DFT results

1. wurtzite aluminum nitride in P6_3mc, no. 186, boron-on-aluminum substitution neighboring a nitrogen-site vacancy (B_Al–V_N), charge +2, spin 1/2, about Cs symmetry, nucleus: Al with 3 N at 1.82 to 1.83 Å, 3.45 Å from the atom with the most spin: r2SCAN on HSE06 geometries ²⁷Al quadrupolar coupling constant 26.4 MHz, ∫(ρ↑ − ρ↓) dV over the atom's Voronoi cell 0.132 electrons
2. α-Al2O3 in R-3c, Ga on Al's site next to a vacancy of O, charge +1, spin 1/2, about C1 symmetry, nucleus: Al with 5 O at 1.83 to 1.94 Å, 3.3 Å from the atom with the most spin: r2SCAN on HSE06 geometries (remark: this charge is never the stable one) ²⁷Al quadrupolar coupling constant 7.86 MHz, ∫(ρ↑ − ρ↓) dV over the atom's Voronoi cell 0.145 electrons